First-principles data

[DFT-r2SCAN] rhombohedral Bi3Tl4Cs [R-3m, no. 166]: transport spin polarization (negative if minority spins dominate) = 0.0 %, highest Drude plasma frequency along any direction = 3.45 eV, product of bulk resistivity and electron mean free path = 39.6 10⁻¹⁶ Ω m², minimum ρλ over the transport axes = 26.6 10⁻¹⁶ Ω m², Fermi velocity (RMS average) = 5.65 10⁵ m/s